According to r²SCAN+rVV10, wurtzite AlN with 12.5% Mg on the cation sublattice compensated by V_N on 4.17% of N sites (stress-free, one quasi-random Al42Mg6N46 cell, single domain) (remark: this method missed its lab check) has a d33 of 7.9 pm/V, a d31 of -3.1 pm/V, a d15 of -3.4 pm/V and a piezoelectric strain coefficient d33,f of a laterally clamped film, along c of 5.78 pm/V.

At the DFT (PBEsol) level, magnesium cluster (n = 6) on a bare TaN(100) substrate in the distorted cubic phase (lowest flat-lying form) (remark: a soft, vacancy-free slab, unlike the real crystal) shows a smallest Mg-Mg separation within the cluster of 3.05 Å, a d_min(N_surf) of 2.16 Å, a net spin magnetization of the cluster by Hirshfeld partitioning of 0.0 μ_B and an adhesion energy from a single-point free-cluster reference at the supported geometry (positive if bound) of 9.15 eV.